First-principles data

When adsorbed RuO<sub>4</sub> on Ru(0001) with preadsorbed H at 7.9 atoms/nm² (1.02 nm² of surface per periodic cell) is calculated with rev-vdW-DF2 (remark: this method missed its lab check on clean surfaces; an adsorbed state may be short-lived; it may split as it lands; a ligand has nearly left the adsorbed molecule), the change in adsorption energy relative to the clean surface (positive = weaker binding) is 0.41 eV.
We ran optB88-vdW//rev-vdW-DF2 on adsorbed H<sub>2</sub> on Mo(110) with preadsorbed Cl at 5.3 atoms/nm² (1.12 nm² of surface per periodic cell) (remark: the same calculation in rev-vdW-DF2 missed its lab check on clean surfaces; it may split as it lands) and found that its change in adsorption energy relative to the clean surface (positive = weaker binding) is 0.24 eV.